DFT results

Q: What does WC give for LiBiS2 in R-3m?
A: The calculated direct band gap is 2.014 eV.

Task: estimate the rev-vdW-DF2 result for InAl2N3 in P-3m1.
Answer: calculated direct band gap 2.824 eV

Task: estimate the LDA result for Ga2B2P3Sb in R3m.
Answer: calculated direct band gap 0.628 eV

Q: What does WC give for RbAuSe in Cmcm?
A: The calculated direct band gap is 1.891 eV.